First-principles data

ωB97M-V//ωB97X-D3(BJ) run on gaseous GaMeF, name: fluoro(methyl)gallium finished: Ga 4s contribution to the hole orbital after ionisation without geometry relaxation = 34 %, Ga 4p contribution to the hole orbital after ionisation without geometry relaxation = 26 %, C 2p contribution to the hole orbital after ionisation without geometry relaxation = 20 %, F 2p contribution to the hole orbital after ionisation without geometry relaxation = 7 %, fraction of the vertically ionized orbital outside the occupied free-atom shells = 7 %, root-mean-square orbital radius r_rms of the electron removed by vertical ionization = 1.8 angstrom
ωB97M-V//ωB97X-D3(BJ) run on gaseous Ga(OiPr)2, name: diisopropoxogallium finished: Ga 4s contribution to the hole orbital after ionisation without geometry relaxation = 36 %, O 2p contribution to the hole orbital after ionisation without geometry relaxation = 32 %, Ga 4p contribution to the hole orbital after ionisation without geometry relaxation = 15 %, C 2p contribution to the hole orbital after ionisation without geometry relaxation = 6 %, fraction of the vertically ionized orbital outside the occupied free-atom shells = 7 %, root-mean-square orbital radius r_rms of the electron removed by vertical ionization = 1.9 angstrom
ωB97M-V//ωB97X-D3(BJ) run on gaseous Ga(OEt)2, name: diethoxogallium finished: Ga 4s contribution to the hole orbital after ionisation without geometry relaxation = 37 %, O 2p contribution to the hole orbital after ionisation without geometry relaxation = 33 %, Ga 4p contribution to the hole orbital after ionisation without geometry relaxation = 17 %, fraction of the vertically ionized orbital outside the occupied free-atom shells = 6 %, root-mean-square orbital radius r_rms of the electron removed by vertical ionization = 1.9 angstrom
ωB97M-V//ωB97X-D3(BJ) run on gaseous GaCl(AsH3), name: (arsine)chlorogallium finished: Ga 4s contribution to the hole orbital after ionisation without geometry relaxation = 39 %, Cl 3p contribution to the hole orbital after ionisation without geometry relaxation = 26 %, As 4p contribution to the hole orbital after ionisation without geometry relaxation = 14 %, Ga 4p contribution to the hole orbital after ionisation without geometry relaxation = 10 %, As 4s contribution to the hole orbital after ionisation without geometry relaxation = 4 %, H 1s contribution to the hole orbital after ionisation without geometry relaxation = 4 %
ωB97M-V//ωB97X-D3(BJ) run on gaseous GaClI, name: chloroiodogallium finished: Ga 4s contribution to the hole orbital after ionisation without geometry relaxation = 34 %, I 5p contribution to the hole orbital after ionisation without geometry relaxation = 29 %, Ga 4p contribution to the hole orbital after ionisation without geometry relaxation = 16 %, Cl 3p contribution to the hole orbital after ionisation without geometry relaxation = 15 %, fraction of the vertically ionized orbital outside the occupied free-atom shells = 6 %, root-mean-square orbital radius r_rms of the electron removed by vertical ionization = 2.1 angstrom
ωB97M-V//ωB97X-D3(BJ) run on gaseous Ga(hfac), name: (hexafluoroacetylacetonato)gallium finished: Ga 4s contribution to the hole orbital after ionisation without geometry relaxation = 59 %, O 2p contribution to the hole orbital after ionisation without geometry relaxation = 18 %, Ga 4p contribution to the hole orbital after ionisation without geometry relaxation = 12 %, root-mean-square orbital radius r_rms of the electron removed by vertical ionization = 1.8 angstrom